Simulation summary

At the DFT (PBEsol) level, CoTeO₃ (Pnma, #62) (remark: not the ground state) shows a ΔEf of -0.86 eV/atom.
According to BEEF-vdW, AgNi₂Co₃ (P6̄m2, #187) (remark: doubtful: it includes the strain energy of another functional's geometry) has a ΔEf of 0.18 eV/atom.
According to HSE06+D3(BJ), an atomically thin sheet of NiI₃ (R3̄, #148) (1 monolayer) (remark: doubtful: it includes the strain energy of another functional's geometry) has a ΔEf of -0.52 eV/atom.
At the hybrid DFT (HSE06) level, Zr3ZnO (Cmcm) shows a ΔEf of -1.27 eV/atom.